Compound	Space group	System	Method	Cell volume per atom [Å³ per atom]
ZrHfSe$_4$	P-4m2, No. 115	-	PET-MAD-S 1.6 (machine-learned potential)	24.2
Ga$_6$O	R-3m, No. 166	-	MACE-MPA-0 (machine-learned potential)	21.2
FeCoPtNi$_5$	P4/mmm, No. 123	under uniaxial strain of -1.2% in the [110] direction	EAM (force field)	11.2
ZrPd5	F-43m	-	PET-OMat-S (machine-learned potential)	16.6